DFT results

In$_2$Cu$_2$La [#12] | PBEsol | shear modulus 22 GPa | Young's modulus 62 GPa
(C$_5$H$_5$NBr)(BF$_4$) [#15] | r²SCAN | shear modulus 5 GPa | Young's modulus 12 GPa
OsTc$_3$Y$_2$ [#194] | r²SCAN | shear modulus 31 GPa | Young's modulus 89 GPa
CdMg$_4$Te$_5$ [#82] | r2SCAN+rVV10 | shear modulus 13 GPa | Young's modulus 36 GPa
ZrK$_2$Te$_3$ [#14] | r²SCAN | shear modulus 6 GPa | Young's modulus 16 GPa
MoTi$_3$N$_4$ [#221] | r²SCAN | shear modulus 167 GPa | Young's modulus 425 GPa
Sn$_2$Cu$_4$Sr [#140] | PBEsol | shear modulus 36 GPa | Young's modulus 96 GPa
Ir$_2$Sr$_3$O$_9$ [#167] | r²SCAN | shear modulus 20 GPa | Young's modulus 55 GPa